## isolated slab with 8 metal-atom layers built from bulk ferroelectric Pca21 ZrO2 in the (011) orientation, polar direction c, strained -1.5% along both in-plane directions, no surface passivation
HSE06 on r2SCAN+rVV10 geometries results
remark: not checked against measurements; it may have no barrier to the lower form; only metastable
vacuum level (VL) offset of the +P face with respect to the −P face: -1.95 eV

## isolated slab with 8 metal-atom layers built from bulk ferroelectric Pca21 Hf0.5Zr0.5O2 in the (101) orientation, polar along c, Hf and Zr ordered in alternate layers, after adsorption of 1 NH3 on each face of the 37 Å² cell
PBEsol on r2SCAN+rVV10 geometries results
remark: not checked against measurements; it may have no barrier to the lower form; sensitive to the arrangement of H; only metastable
vacuum level (VL) offset of the +P face with respect to the −P face: -1.70 eV